BaSI(010) surface (No. 12), 6.4 Å thick by WC (remark: doubtful: it includes the strain energy of another functional's geometry) → surface formation energy 0.25 J/m²
Y5NiAu4(110) surface (No. 123), 7.5 Å thick by r2SCAN meta-GGA → surface formation energy 1.10 J/m²
NbMo4Cr(101) surface (No. 123), 11.8 Å thick by r2SCAN+rVV10 → surface formation energy 3.55 J/m²
LuNiAl2(001) surface (No. 63), 13.5 Å thick by r2SCAN meta-GGA → surface formation energy 1.97 J/m²